Computed values

r2SCAN meta-GGA gives TaNb2O6 (Pbcn) a heat of formation of -2.77 eV atom⁻¹.
r²SCAN+D4 predicts that AgPt4Te4 (P-3m1) has a magnetic moment of 0.00 μ_B/atom.
G0W0 with the Bethe-Salpeter equation (from r²SCAN) gives Cs2K5SbTe2 (I4/mmm) a calculated Eg^opt (G0W0+BSE) of 2.11 eV, an energy of the lowest-lying direct excitonic state at the G₀W₀+BSE level of 2.11 eV and a calculated exciton binding energy included in the optical gap of 0.19 eV.
r²SCAN+D4 gives 1T-vanadium(IV) sulfide a mean atomic volume of 17.7 Å^3/atom.
r2SCAN meta-GGA gives ZrMnGe (P-62m) a calculated density of 7.05 g/cm3, an energy relative to competing phases of -105 meV atom⁻¹, a cohesive energy of the solid of 4.98 eV atom⁻¹ and a Fermi-level density of states of 0.34 per eV per atom.
r2SCAN meta-GGA gives HfZr2C2 (C2/c) an elastic shear modulus of 116 GPa and an elastic modulus of 284 GPa.
B3LYP gives Au18Al17TaS36 (P-3m1) a calculated energy gap including spin-orbit interaction of 1.36 eV, a calculated density of 6.00 g/cm3 and an energy relative to competing phases of 57 meV atom⁻¹.
r²SCAN+rVV10 gives TlAsS3 (Immm) a heat of formation of -0.19 eV atom⁻¹.
HSE06 with spin-orbit coupling predicts that NaCl-type magnesium selenide has an Eg,dir − Eg (HSE06+SOC) of 0.92 eV and an Eg(HSE06) − Eg(HSE06+SOC) of 0.15 eV.
r²SCAN+rVV10 predicts that Li4HgCdSn2S8 (Pm) has an incompressibility of 41 GPa.
r2SCAN meta-GGA predicts that ordered Ga1.125Al0.875O3 (Pm) has an Eb (hydrogenic donor) of 62.9 meV, a donor Bohr radius of 11.7 angstrom and a static dielectric constant for point-charge screening of 9.7.
r2SCAN meta-GGA gives Hf3Te2O12 (Ia-3d) a magnetic moment of 0.00 μ_B/atom.